Relaxed structures from a DFT study of a Ge vacancy near the interface of SiO2 on Si0.75Ge0.25(110) strained to Si

They can include metastable forms and reference structures, such as a clean host or a free molecule. Learned potentials proposed many of the starting structures, and made any amorphous part.

A periodic cell (Ge47H12O146Si256, charge -1, net moment 1 μB), relaxed in HSE06:
461
Lattice="10.8886 11.5491 0 -10.8886 11.5491 0 -0.1192 0.8476 31.2664" pbc="T T T"
Si 1.524 4.095 0.557
Si -9.378 11.873 0.64
Si 1.508 15.643 0.564
Si -2.912 17.64 0.613
Si 2.873 6.044 0.684
Si -2.922 6.089 0.652
Si 1.469 7.902 0.678
Si -8.147 9.887 0.745
Si 2.727 9.884 0.745
Si 1.496 11.872 0.664
Si -2.947 13.725 0.681
Si 7.936 13.722 0.672
Si 2.863 17.588 0.698
Si 1.477 19.457 0.675
Si 6.715 8.043 0.835
Si -2.825 9.945 0.828
Si 8.068 9.95 0.799
Si -7.976 13.756 0.802
Si 2.901 13.753 0.805
Si -4.183 8.041 0.864
Si -4.254 11.782 0.891
Si 6.628 11.778 0.879
Si -4.193 15.7 0.857
Si 6.685 15.694 0.866
Si 0.006 0.311 2.515
Si -1.387 2.213 2.481
Si 0.023 4.133 2.464
Si -1.395 6.031 2.483
Si -0.002 11.861 2.541
Si -1.395 13.762 2.517
Si 0.016 15.679 2.476
Si -1.397 17.583 2.467
Ge 0.015 7.958 2.594
Si -1.352 9.932 2.64
Ge 0.017 19.509 2.585
Si -1.349 21.483 2.614
Si 4.034 6.053 2.724
Si -6.892 9.916 2.732
Si 3.989 9.91 2.727
Si 4.022 17.6 2.736
Ge -5.497 7.999 2.82
Ge 5.402 8.002 2.798
Si -5.531 11.807 2.824
Si 5.343 11.804 2.806
Si -6.828 13.74 2.812
Si 4.047 13.738 2.815
Ge -5.469 15.685 2.838
Ge 5.404 15.682 2.839
Si 1.286 4.173 4.498
Si -2.686 6.054 4.513
Si -2.722 13.754 4.54
Si 8.161 13.753 4.483
Si 1.274 15.72 4.514
Si -2.683 17.605 4.508
Si 2.674 6.056 4.617
Si 1.3 7.95 4.635
Ge -2.702 9.913 4.629
Ge 8.188 9.915 4.604
Si -9.653 11.829 4.553
Si 1.227 11.829 4.576
Si 6.785 11.848 4.633
Si 2.661 17.604 4.626
Si 1.298 19.504 4.631
Si -4.065 7.952 4.697
Si 6.825 7.955 4.683
Ge -8.242 9.915 4.668
Ge 2.64 9.912 4.668
Si -4.099 11.85 4.66
Ge -8.276 13.76 4.66
Ge 2.605 13.759 4.667
Si -4.025 15.692 4.695
Si 6.86 15.689 4.684
Si -0.038 0.253 6.52
Ge -1.424 2.178 6.494
Ge -0.02 4.163 6.505
Si -1.393 6.101 6.481
Si 4.084 6.051 6.523
Si -0.044 11.805 6.549
Ge -0.027 15.709 6.528
Si 4.073 17.602 6.527
Si -1.395 17.652 6.484
Si -5.459 7.982 6.593
Si -0.026 7.989 6.574
Si 5.43 7.983 6.583
Si -6.8 9.915 6.594
Si -1.378 9.898 6.612
Si 4.078 9.912 6.591
Si -5.422 11.823 6.603
Si 5.457 11.817 6.574
Ge -1.433 13.728 6.585
Ge -6.812 13.768 6.609
Ge 4.073 13.767 6.61
Si -5.413 15.702 6.588
Si 5.466 15.706 6.573
Si -0.025 19.541 6.569
Si -1.378 21.448 6.588
Ge -2.773 6.08 8.435
Ge -2.772 17.621 8.443
Si 1.335 4.121 8.49
Ge 2.723 6.062 8.496
Si -4.149 8.025 8.546
Si 1.338 8.01 8.498
Si 6.737 8.018 8.539
Si -8.141 9.892 8.53
Si -2.748 9.916 8.528
Si 2.729 9.892 8.528
Si 8.138 9.905 8.501
Ge -9.543 11.828 8.481
Si -4.098 11.837 8.543
Ge 1.332 11.838 8.512
Si 6.787 11.824 8.501
Si -8.186 13.783 8.548
Si 8.117 13.751 8.477
Si -4.117 15.657 8.534
Si 1.322 15.661 8.517
Si 6.768 15.666 8.507
Ge 2.708 17.608 8.499
Si 1.341 19.564 8.495
Si -2.758 13.753 8.619
Si 2.699 13.784 8.551
Si -1.403 2.201 10.393
Si -0.023 4.104 10.408
Ge -1.348 6.086 10.405
Si 0.01 8.047 10.446
Si -1.38 9.93 10.442
Si 10.84 11.826 10.436
Ge -1.346 17.614 10.416
Si 0.012 19.576 10.44
Si -1.383 21.454 10.413
Si 4.081 6.091 10.46
Si -5.465 8.005 10.503
Si 5.418 8.001 10.497
Si -6.845 9.89 10.503
Si 4.015 9.878 10.498
Ge -5.464 11.848 10.51
Ge 5.398 11.823 10.455
Si -0.048 11.852 10.487
Si -6.886 13.765 10.486
Si 4.008 13.764 10.482
Si -0.021 15.632 10.455
Ge -5.461 15.674 10.506
Ge 5.41 15.69 10.471
Si 4.066 17.651 10.456
Si -1.428 13.755 10.625
Si 1.299 4.122 12.348
Si 8.13 13.755 12.316
Ge -2.757 6.085 12.391
Ge 2.661 6.085 12.371
Si -4.131 8.038 12.443
Si 1.291 8.045 12.423
Si 6.752 7.984 12.438
Si -8.194 9.912 12.431
Si 2.678 9.931 12.446
Ge 8.159 9.901 12.388
Ge -2.721 9.95 12.421
Si -9.564 11.811 12.353
Si 1.306 11.846 12.41
Si 6.782 11.843 12.401
Si -8.248 13.749 12.39
Si 2.675 13.748 12.407
Si 1.299 15.644 12.393
Si 6.791 15.664 12.412
Ge -2.748 17.592 12.404
Ge 2.659 17.62 12.38
Si 1.297 19.581 12.415
Si -4.108 11.889 12.497
Si -4.11 15.635 12.481
Si -2.716 13.773 12.705
Ge -1.374 2.231 14.247
Si -0.01 4.178 14.29
Si -1.366 6.098 14.315
Ge 4.089 6.065 14.349
Si 5.426 11.828 14.316
Si -6.87 13.73 14.279
Si 4.078 13.731 14.293
Si 5.432 15.639 14.32
Si -1.351 17.603 14.328
Ge 4.142 17.656 14.314
Ge 0.002 23.338 14.345
Si -0.05 8.024 14.366
Si 5.435 8.019 14.389
Si -5.451 8.086 14.391
Si -6.871 9.948 14.397
Si -1.414 9.929 14.422
Si 4.056 9.911 14.373
Si -5.497 11.852 14.384
Ge -0.018 11.87 14.426
Si -5.492 15.615 14.365
Si 0.024 15.701 14.368
Si -0.039 19.532 14.357
Si -1.41 21.416 14.378
Ge -1.41 13.854 14.967
Si 1.448 4.106 16.131
Si 1.574 15.713 16.122
Ge -2.843 6.116 16.186
Si -2.897 10.11 16.244
Si 6.758 11.809 16.246
Si -4.116 12.161 16.247
Si -8.124 13.728 16.248
Si -4.083 15.282 16.188
Si 6.745 15.667 16.25
Ge -2.879 17.428 16.153
Si 2.715 6.037 16.276
Si 2.751 9.901 16.349
Si 8.06 9.871 16.252
Si 1.44 11.828 16.308
Si -9.54 11.861 16.323
Si 2.817 13.732 16.25
Ge 8.188 13.749 16.261
Si 2.8 17.647 16.254
Ge 1.315 19.537 16.349
Si 6.698 7.944 16.378
Ge 1.303 7.981 16.356
Si -4.194 8.126 16.386
Si -8.184 9.941 16.376
Si -1.1 13.927 17.709
Si 0.169 4.218 18.033
Si -1.39 5.96 18.024
Si 0.272 15.801 17.991
Si -1.367 17.476 17.959
Si -1.508 10.027 18.102
Si -0.018 11.832 18.14
Si -5.398 15.58 18.133
Si -1.482 21.523 18.146
Si -1.222 2.337 18.158
Si 4.075 5.923 18.174
Si -0.276 8.014 18.195
Si -5.433 11.832 18.167
Si 5.453 11.783 18.202
Si -6.816 13.728 18.215
Si 4.144 13.734 18.2
Si 5.456 15.67 18.218
Si 4.068 17.564 18.203
Si -0.248 19.515 18.199
Si -0.041 23.369 18.239
Si 5.266 7.92 18.336
Si -5.592 7.981 18.362
Si -6.881 10.006 18.367
Si 3.991 9.966 18.359
O -2.328 14.334 18.757
O -2.272 5.508 19.35
O -2.245 17.021 19.287
H 3.213 13.728 19.366
H -7.756 13.755 19.373
O 8.641 14.307 19.38
O 1.009 4.382 19.454
O 8.54 10.107 19.549
O -2.33 10.167 19.53
O -4.477 11.726 19.514
O 6.433 11.709 19.525
O -4.458 15.599 19.51
O 1.05 15.881 19.459
O 3.113 17.527 19.541
O 3.201 5.839 19.568
O -10.046 11.592 19.611
O 0.796 11.679 19.574
O 6.402 15.666 19.574
O -7.759 10.309 19.747
O 3.053 10.305 19.688
Si -2.856 15.575 19.689
O -4.771 7.703 19.789
O 6.079 7.665 19.766
Si -2.912 4.134 19.919
Si 1.916 5.343 20.392
Si 7.427 10.841 20.448
Si -3.456 10.883 20.426
Si 1.914 16.885 20.399
Si 0.259 7.96 20.46
Si 1.706 10.71 20.506
Si 0.265 19.458 20.474
Si -9.129 10.645 20.551
O 1.094 6.634 20.901
O 0.986 9.33 20.924
O 1.077 20.784 20.927
O 1.007 18.094 20.965
H -1.043 19.51 21.148
H -1.036 7.907 21.164
O -2.386 15.392 21.227
Si -4.743 8.208 21.315
Si 6.089 8.173 21.288
O -4.19 9.723 21.287
O 6.657 9.687 21.279
O -2.622 4.125 21.483
O -2.81 11.919 21.486
O 8.073 11.876 21.51
O 2.374 4.517 21.695
O 2.502 16.08 21.66
O 1.923 11.487 21.898
O -6.216 8.235 22.005
O 4.611 8.225 21.966
O -8.98 11.415 21.956
O -3.872 7.225 22.288
O -3.957 18.718 22.253
O -7.896 13.633 22.545
O -6.035 15.473 22.468
O 3.038 13.662 22.567
O 4.94 15.488 22.566
Si -7.622 15.213 22.701
Si 3.339 15.237 22.722
Si -2.148 16.047 22.685
O -1.744 17.625 22.767
Si -2.177 4.573 22.943
O -1.706 6.127 23.03
Si 7.68 12.336 23.006
Si -3.228 12.369 22.977
O -4.372 13.499 22.957
O 6.575 13.505 23.027
Si -8.859 12.491 23.148
Si 2.036 12.526 23.122
O -0.959 15.248 23.414
Si -2.782 18.719 23.38
O -0.948 3.678 23.456
Si -2.774 7.259 23.494
Si -4.861 14.946 23.455
O -3.567 15.908 23.472
Si -6.406 8.335 23.607
Si 4.444 8.325 23.572
O 0.65 13.203 23.613
Si 6.067 14.922 23.595
O -2.464 20.314 23.594
O 0.656 1.629 23.656
O -2.438 8.845 23.679
O -3.538 4.335 23.809
O -3.871 11.129 23.752
O 7.032 11.082 23.754
O -1.931 12.847 23.783
O 8.99 12.793 23.804
O -7.632 9.293 23.98
O 3.235 9.302 23.958
Si -0.716 2.256 24.192
O 4.068 6.864 24.18
O 5.837 8.851 24.22
Si -0.72 13.831 24.158
O 4.12 18.418 24.212
O 2.92 4.018 24.253
O -5.028 8.888 24.267
O 2.931 15.605 24.256
Si 7.255 9.622 24.359
Si -3.631 9.698 24.41
O 2.656 11.781 24.425
O -8.218 11.772 24.455
H 0.451 20.687 24.745
H 0.427 9.159 24.771
O 0.811 10.033 24.836
O 0.824 21.561 24.841
Si 2.404 10.27 24.949
O -5.513 14.896 24.949
O -2.983 18.271 24.945
Si -8.473 10.257 24.969
O 5.326 14.797 25.038
O -3.054 6.83 25.055
Si 3.886 15.341 25.545
Si -6.966 15.352 25.512
Si 3.592 6.699 25.722
Si 3.612 18.24 25.742
O -0.792 2.519 25.797
O -0.774 14.069 25.77
O 1.994 6.96 25.859
O 7.632 9.838 25.917
O 2.009 18.495 25.856
O -3.264 9.946 25.962
O -0.602 7.146 26.146
O -0.588 18.662 26.129
Si -2.067 17.978 26.248
O 3.999 5.235 26.269
Si -2.08 6.468 26.298
O -1.819 16.39 26.349
O 4.008 16.774 26.294
O -1.82 4.875 26.358
H 6.736 12.195 26.376
O -7.981 10.026 26.501
O 2.912 10.041 26.478
H -4.235 12.257 26.48
O -7.54 14.226 26.506
O 3.243 14.237 26.515
O -6.517 7.827 26.589
O 4.369 7.835 26.551
Si 0.804 7.045 26.946
Si 6.829 10.842 26.922
Si 0.813 18.574 26.938
Si -1.419 3.434 26.972
Si -4.099 10.894 26.991
Si -1.407 14.959 26.964
O -5.54 10.237 27.202
O 5.365 10.24 27.153
Si -6.793 9.259 27.286
Si 4.106 9.269 27.251
O -2.756 7.036 27.648
O -2.786 18.56 27.575
O -2.724 14.326 27.675
O 8.147 14.352 27.671
O -9.454 12.862 27.798
O 1.402 12.854 27.834
O 0.885 5.783 27.92
O 1.007 8.323 27.898
Si -8.181 13.844 27.928
O 0.898 17.315 27.917
O 1.012 19.854 27.888
Si 2.67 13.838 27.957
O -0.376 3.587 28.201
O -0.371 15.125 28.199
O -3.378 10.905 28.434
O 7.544 10.887 28.368
O -0.993 12.036 28.589
O 9.923 12.038 28.559
O 2.216 3.652 28.666
O 2.201 15.187 28.724
O -1.172 20.992 28.74
Si 0.826 4.462 28.818
O -7.018 8.877 28.847
O 3.888 8.888 28.813
O -1.192 9.442 28.75
O -7.099 13.065 28.847
O 3.78 13.06 28.841
Si 0.815 16.008 28.834
O -3.472 16.501 28.938
O -3.483 4.963 28.96
Si -3.455 6.559 29.016
Si -10.291 12.127 28.964
Si 0.566 12.125 29.002
Si -3.394 14.907 29.032
Si 7.474 14.917 29.032
Si -3.457 18.1 28.969
O -4.964 7.141 29.105
Si 0.371 9.19 29.083
Si -1.942 10.829 29.116
Si 8.965 10.834 29.081
O -4.917 14.403 29.131
O 5.95 14.418 29.123
O -4.967 18.68 29.072
Si 0.391 20.741 29.067
O 1.159 22.165 29.122
O 1.133 10.616 29.162
Si 4.777 7.992 29.834
Si -6.118 7.989 29.865
Si -6.066 13.636 29.947
Si 4.813 13.632 29.941
O -2.573 6.999 30.314
O -2.575 18.551 30.267
O 0.596 4.834 30.374
O -10.17 12.874 30.397
O 0.684 12.875 30.431
O -2.549 14.486 30.361
O 8.324 14.48 30.351
O 0.568 16.398 30.384
O 0.501 8.516 30.542
O 0.519 20.081 30.532
O 3.781 7.008 30.652
O -2.053 10.92 30.717
O 8.823 10.945 30.679
O 3.783 18.539 30.674
O 5.53 8.999 30.845
O -5.372 12.479 30.831
O 5.524 12.474 30.81
O -5.372 8.999 30.877
H -7.316 10.752 30.877
H 3.559 10.756 30.877
O -6.894 14.618 30.927
O 3.989 14.6 30.937
H -5.295 16.573 31.014
H 5.59 16.577 31.017

A periodic cell (Ge47H12O146Si256, charge -2), relaxed in HSE06:
461
Lattice="10.8886 11.5491 0 -10.8886 11.5491 0 -0.1192 0.8476 31.2664" pbc="T T T"
Si 1.51 4.097 0.551
Si -2.933 6.081 0.647
Si -9.393 11.872 0.642
Si 1.503 15.642 0.565
Si -2.922 17.632 0.625
Si 2.861 6.045 0.678
Si 1.456 7.901 0.671
Si -8.163 9.883 0.738
Si 2.72 9.881 0.742
Si 1.491 11.87 0.657
Si -2.955 13.72 0.656
Si 7.928 13.72 0.666
Si 2.854 17.588 0.696
Si 1.463 19.454 0.675
Si 6.709 8.037 0.849
Si -2.833 9.942 0.817
Si 8.064 9.943 0.813
Si -7.989 13.754 0.791
Si 2.897 13.752 0.803
Si -4.207 15.692 0.845
Si -4.19 8.037 0.859
Si -4.266 11.778 0.868
Si 6.625 11.773 0.885
Si 6.672 15.689 0.864
Si -0.007 0.308 2.517
Si -1.4 2.21 2.479
Si 0.011 4.129 2.46
Si -1.408 6.026 2.479
Si -0.009 11.856 2.531
Si -1.401 13.757 2.474
Si 0.009 15.675 2.475
Si -1.406 17.576 2.471
Ge 0.002 7.955 2.585
Si -1.363 9.929 2.63
Ge 0.005 19.503 2.586
Si -1.358 21.479 2.626
Si 4.018 6.051 2.716
Si -6.908 9.909 2.721
Si 3.978 9.906 2.726
Si 4.011 17.597 2.735
Ge -5.507 7.995 2.813
Ge 5.389 7.998 2.804
Si -5.55 11.801 2.796
Si 5.333 11.801 2.809
Si -6.846 13.736 2.8
Si 4.032 13.732 2.819
Ge -5.489 15.681 2.82
Ge 5.39 15.676 2.839
Si 1.271 4.167 4.495
Si -2.701 6.047 4.51
Si -2.736 13.748 4.475
Si 8.147 13.748 4.483
Si 1.261 15.716 4.52
Si -2.697 17.599 4.505
Si 2.656 6.054 4.608
Si 1.283 7.947 4.627
Ge -2.717 9.908 4.616
Ge 8.173 9.911 4.611
Si -9.666 11.825 4.553
Si -4.114 11.845 4.625
Si 1.213 11.82 4.573
Si 6.77 11.845 4.639
Si 2.65 17.598 4.627
Si 1.283 19.496 4.63
Si -4.078 7.946 4.692
Si 6.813 7.95 4.687
Ge -8.259 9.905 4.657
Ge 2.629 9.907 4.666
Ge -8.288 13.755 4.654
Ge 2.589 13.753 4.674
Si -4.038 15.685 4.668
Si 6.844 15.683 4.686
Si -0.052 0.248 6.521
Ge -1.44 2.172 6.497
Ge -0.035 4.156 6.503
Si 4.069 6.05 6.507
Si -1.41 6.092 6.481
Si -0.062 11.796 6.542
Ge -1.449 13.72 6.498
Ge -0.046 15.703 6.531
Si -1.415 17.646 6.485
Si 4.059 17.592 6.531
Si -5.473 7.969 6.59
Si -0.045 7.984 6.564
Si 5.419 7.981 6.585
Si -6.816 9.902 6.577
Si -1.401 9.888 6.603
Si 4.066 9.907 6.593
Si -5.439 11.808 6.566
Si 5.442 11.814 6.582
Ge -6.818 13.762 6.595
Ge 4.054 13.761 6.622
Si -5.428 15.704 6.558
Si 5.451 15.697 6.578
Si -0.045 19.533 6.566
Si -1.394 21.445 6.595
Ge -2.787 6.064 8.441
Ge -2.787 17.624 8.449
Si 1.33 4.112 8.482
Ge 2.706 6.063 8.477
Si 1.323 8.006 8.485
Si 6.718 8.024 8.548
Si -8.16 9.874 8.511
Si -2.768 9.895 8.522
Si 2.712 9.89 8.527
Si 8.123 9.909 8.512
Ge -9.548 11.822 8.475
Si -4.111 11.821 8.492
Ge 1.309 11.826 8.516
Si 6.763 11.825 8.517
Si -2.78 13.743 8.488
Si 8.102 13.745 8.487
Si -8.191 13.776 8.537
Si -4.13 15.655 8.491
Si 1.297 15.657 8.532
Si 6.744 15.654 8.519
Ge 2.687 17.595 8.502
Si 1.321 19.552 8.488
Si -4.174 8.001 8.553
Si 2.671 13.776 8.561
Si -1.405 2.194 10.399
Si -0.014 4.091 10.41
Ge -1.348 6.07 10.407
Si 4.078 6.09 10.426
Si 0.007 8.035 10.439
Si -1.39 9.915 10.433
Ge -1.356 17.612 10.424
Si 0.005 19.574 10.442
Si -1.384 21.457 10.418
Si -0.041 23.375 10.44
Si -5.506 7.966 10.508
Si 5.386 8.019 10.503
Si -6.855 9.873 10.469
Si 3.967 9.895 10.522
Ge -5.471 11.818 10.458
Ge 5.361 11.831 10.471
Si -0.087 11.861 10.478
Si -1.495 13.742 10.459
Si -6.866 13.757 10.456
Si 3.947 13.76 10.515
Si -0.064 15.603 10.46
Ge -5.46 15.683 10.467
Ge 5.373 15.672 10.484
Si 4.002 17.614 10.492
Si 1.333 4.105 12.34
Si -9.531 11.813 12.348
Si 8.12 13.75 12.32
Ge -2.766 6.067 12.388
Ge 2.689 6.075 12.352
Si -4.144 8.017 12.43
Si 1.307 8.025 12.408
Si 6.742 7.989 12.431
Si -8.168 9.907 12.416
Ge -2.739 9.935 12.404
Ge 8.149 9.905 12.389
Si 6.763 11.844 12.408
Si -4.049 11.932 12.374
Si -8.188 13.742 12.387
Si 2.588 13.74 12.443
Si -4.041 15.561 12.375
Si 6.77 15.652 12.416
Ge 2.556 17.545 12.419
Ge -2.77 17.585 12.405
Si 1.308 19.584 12.411
Si 2.6 9.976 12.47
Si 1.163 11.879 12.491
Si -2.578 13.749 12.549
Si 1.119 15.571 12.508
Ge -1.362 2.225 14.239
Si 0.013 4.163 14.275
Ge 4.147 6.046 14.314
Si -1.351 6.077 14.301
Si -0.025 7.995 14.341
Si -5.387 11.843 14.298
Si 5.399 11.839 14.322
Si -6.773 13.724 14.273
Si 4.024 13.728 14.311
Si -5.383 15.615 14.29
Si 5.401 15.626 14.322
Si -1.337 17.625 14.314
Ge 4.086 17.629 14.326
Si -0.019 19.543 14.349
Ge 0.021 23.337 14.329
Si -5.466 8.044 14.377
Si 5.42 8.051 14.379
Si -1.381 9.886 14.382
Si 4.014 9.931 14.379
Si -6.814 9.959 14.368
Si -1.399 21.42 14.37
Ge -0.28 12.015 14.504
Si -0.273 15.536 14.494
Ge -1.961 13.851 15.688
Si 1.486 4.097 16.111
Si -3.867 11.988 16.095
Si -3.876 15.533 16.089
Si 1.449 15.676 16.137
Si 2.753 6.033 16.233
Ge -2.812 6.071 16.186
Si -2.809 9.92 16.233
Si 6.752 11.836 16.243
Si -8.07 13.725 16.211
Si 6.741 15.653 16.239
Ge -2.802 17.649 16.175
Ge 1.33 7.971 16.334
Si -8.143 9.944 16.342
Si 8.081 9.925 16.253
Si 1.34 11.843 16.313
Si -9.501 11.864 16.296
Si 2.749 13.727 16.266
Ge 8.195 13.753 16.254
Si 2.737 17.593 16.27
Si -4.196 8.038 16.372
Si 6.685 8.045 16.378
Si 2.709 9.939 16.36
Ge 1.331 19.544 16.353
Si 0.206 4.202 18.015
Si -1.351 5.949 18.029
Si -5.252 11.848 18.037
Si -1.083 13.904 18.014
Si -5.263 15.6 18.037
Si -1.334 17.49 18.021
Si -1.202 2.336 18.143
Si 4.149 5.91 18.099
Si -1.459 9.994 18.137
Si -6.655 13.729 18.097
Si 0.277 15.776 18.094
Si -0.211 7.992 18.208
Si 0.01 11.827 18.246
Si 5.448 11.797 18.198
Si 4.121 13.74 18.191
Si 5.46 15.664 18.207
Si 4.06 17.556 18.198
Si -0.212 19.535 18.235
Si -1.455 21.538 18.151
Si 0.001 23.38 18.215
Si 5.273 7.942 18.338
Si -5.589 7.972 18.341
Si -6.783 10.06 18.29
Si 3.992 9.973 18.357
O -2.303 14.299 19.07
H -7.506 13.747 19.324
O -2.232 17.043 19.341
O 1.064 4.335 19.433
O -2.237 5.498 19.354
O -4.381 11.728 19.44
H 3.225 13.737 19.385
O 8.681 14.304 19.386
O 3.309 5.716 19.506
O 8.555 10.142 19.545
O 6.427 11.723 19.526
O -4.456 15.657 19.492
O 1.085 15.94 19.537
O -2.302 10.098 19.564
O -9.98 11.627 19.576
O 6.426 15.654 19.554
O 3.174 17.54 19.587
O 3.12 10.285 19.739
O -7.62 10.469 19.678
O 0.839 11.598 19.657
O -4.779 7.698 19.779
O 6.081 7.683 19.776
Si -2.873 15.628 19.801
Si -2.891 4.127 19.911
Si 2.013 5.279 20.344
Si -3.43 10.871 20.411
Si 7.434 10.866 20.441
Si 0.363 7.907 20.463
Si -9.004 10.722 20.495
Si 1.965 16.935 20.453
Si 0.376 19.535 20.494
Si 1.775 10.657 20.571
O 1.231 6.589 20.861
O 1.282 20.825 20.862
O 1.083 9.261 20.991
O 1.082 18.163 21.015
H -0.924 7.818 21.177
H -0.894 19.661 21.236
Si -4.753 8.216 21.299
Si 6.113 8.194 21.296
O -4.223 9.742 21.267
O 6.68 9.707 21.284
O -2.506 15.515 21.363
O -2.628 4.127 21.484
O -2.808 11.912 21.484
O 8.079 11.9 21.504
O 2.463 4.466 21.658
O 2.533 16.123 21.72
O -8.901 11.485 21.912
O -6.223 8.229 21.997
O 4.641 8.242 21.99
O 1.985 11.451 21.959
O -3.871 7.244 22.276
O -3.915 18.752 22.267
O -5.952 15.52 22.529
O -7.778 13.639 22.612
O 3.063 13.672 22.572
O 4.966 15.501 22.597
Si -7.541 15.228 22.717
Si 3.365 15.246 22.752
Si -2.143 16.097 22.809
Si -2.162 4.587 22.933
O -1.713 17.667 22.874
O -1.701 6.145 23.017
Si -3.198 12.377 22.976
Si 7.713 12.358 23.005
O -4.313 13.535 22.996
O 6.612 13.529 23.047
Si -8.802 12.516 23.144
Si 2.078 12.531 23.147
O -0.922 3.701 23.439
O -0.921 15.259 23.433
Si -2.768 18.773 23.423
Si -2.774 7.273 23.481
Si -4.811 14.962 23.539
O 0.712 1.675 23.633
Si -6.41 8.333 23.599
Si 4.47 8.346 23.593
O 0.691 13.214 23.631
Si 6.097 14.94 23.619
O -2.442 20.363 23.626
O -2.44 8.86 23.671
O -3.519 15.922 23.666
O -3.509 4.355 23.824
O -3.855 11.148 23.759
O 7.057 11.12 23.772
O -1.878 12.834 23.761
O 9.045 12.803 23.774
O -7.646 9.278 23.975
O 3.259 9.32 23.98
Si -0.674 2.279 24.171
O 2.948 4.068 24.249
O 4.097 6.884 24.2
O 5.858 8.885 24.241
Si -0.689 13.833 24.162
O 4.132 18.416 24.216
O -5.037 8.908 24.25
O 2.957 15.591 24.29
Si -3.635 9.708 24.403
Si 7.271 9.665 24.386
O -8.219 11.756 24.454
O 2.695 11.808 24.466
H 0.461 9.191 24.664
O 0.831 10.055 24.836
H 0.423 20.688 24.785
O 0.811 21.56 24.828
O -3.053 6.844 25.043
Si -8.485 10.244 24.962
Si 2.424 10.291 24.966
O -5.52 14.87 25.005
O -3 18.338 24.99
O 5.363 14.81 25.067
Si -6.974 15.367 25.53
Si 3.919 15.343 25.574
Si 3.599 6.711 25.733
Si 3.629 18.244 25.749
O -0.774 2.537 25.778
O -0.773 14.075 25.773
O 1.997 6.969 25.852
O 7.64 9.882 25.945
O 2.025 18.496 25.869
O -3.28 9.941 25.961
O -0.604 7.147 26.141
O -0.577 18.677 26.132
O -1.828 4.879 26.344
O 4.003 5.248 26.289
Si -2.084 6.473 26.289
O -1.811 16.412 26.341
O 4.031 16.784 26.312
Si -2.061 18.003 26.265
H 6.724 12.225 26.422
O -7.996 10.013 26.495
O 2.906 10.053 26.5
H -4.23 12.263 26.47
O -7.593 14.244 26.5
O 3.28 14.24 26.546
O -6.499 7.838 26.584
O 4.364 7.848 26.571
Si 0.804 7.049 26.937
Si 0.823 18.577 26.944
Si -1.42 3.44 26.956
Si -4.108 10.9 26.985
Si 6.819 10.866 26.953
Si -1.412 14.975 26.956
O -5.557 10.262 27.198
O 5.359 10.253 27.162
Si -6.797 9.265 27.282
Si 4.101 9.281 27.27
O -2.764 7.032 27.641
O -2.739 14.345 27.649
O -2.763 18.577 27.603
O 8.148 14.351 27.655
O -9.479 12.864 27.8
O 1.397 12.86 27.826
O 0.891 5.782 27.906
O 1.005 8.322 27.895
Si -8.207 13.847 27.928
O 0.899 17.316 27.92
O 1.013 19.857 27.894
Si 2.669 13.836 27.97
O -0.386 3.597 28.192
O -0.383 15.134 28.198
O -3.385 10.909 28.427
O 7.524 10.889 28.404
O -1 12.039 28.58
O 9.904 12.036 28.566
O 2.199 3.649 28.682
O -1.198 9.445 28.734
O 2.191 15.185 28.731
O -1.182 20.992 28.737
Si 0.815 4.47 28.816
O -7.023 8.878 28.841
O 3.885 8.9 28.831
O -7.114 13.064 28.828
Si 0.807 16.009 28.838
O -3.504 4.955 28.939
O 3.763 13.048 28.865
O -3.488 16.51 28.924
Si -3.467 6.551 29.007
Si -10.31 12.128 28.97
Si 0.559 12.128 28.993
Si -3.416 14.915 29.009
Si 7.467 14.909 29.018
Si -3.458 18.107 28.98
O -4.975 7.138 29.097
Si 0.364 9.193 29.074
O 1.126 10.619 29.149
Si -1.948 10.83 29.106
Si 8.955 10.83 29.098
O -4.94 14.414 29.101
O 5.946 14.395 29.11
O -4.966 18.694 29.075
Si 0.381 20.741 29.07
O 1.144 22.167 29.125
Si 4.774 7.996 29.845
Si -6.126 7.987 29.861
Si -6.078 13.636 29.927
Si 4.811 13.625 29.948
O -2.584 6.983 30.306
O -2.57 14.481 30.33
O 8.314 14.48 30.341
O -2.578 18.545 30.282
O 0.576 4.85 30.368
O -10.19 12.875 30.4
O 0.678 12.876 30.422
O 0.557 16.398 30.386
O 0.488 8.522 30.534
O 0.505 20.077 30.532
O 3.777 7.004 30.648
O -2.058 10.916 30.707
O 8.831 10.931 30.697
O 3.772 18.541 30.668
O -5.37 12.477 30.796
O 5.521 12.466 30.815
O -5.377 8.998 30.869
O 5.525 8.999 30.858
H 3.552 10.749 30.873
H -7.335 10.752 30.867
O -6.905 14.607 30.917
O 3.994 14.602 30.942
H -5.297 16.574 30.991
H 5.582 16.575 31.011
